DFT results

compound & system & method & remark & shortest bond length Sn-Cu (to the surface) [Å] & longest bond length Sn-Cu (to the surface) [Å] & height above the adsorbate-free surface's top heavy atom [Å] \\
\hline
adsorbate-free Cu(111) & Sn atom (bonded to 3 Cu of the surface) of reacted SnI4 (split into I2Sn (on Cu) and 2 × I (on Cu)), coverage 1.14 per nm² & r²SCAN+rVV10 & other products may be lower & 2.58 & 2.89 & 2.3 \\